With HSE06 hybrid DFT, we obtain for the oxygen-vacancy–chlorine complex near the interface of m-HfO2(001) grown on a-SiO2 (0.2 Å from interface 1 in m-HfO2) (remark: one site in one model; shallow levels aren't counted; the defect moves or rebonds away from this site; includes a wider rearrangement of the stack; its depth differs with its charge) a q_stable at E_F = E_VBM of monoclinic HfO2 of 1 e and a lowest-formation-energy charge state for E_F at the conduction band edge of m-HfO2 of -1 e.